Simulation summary

[r²SCAN] zinc-blende Si₀.₅Ge₀.₅ (110), 3.9 Å thick hydrogen-passivated film: distance between the film's outermost nuclei other than H = 1.924 Å, shortest distance between two atoms other than H = 2.384 Å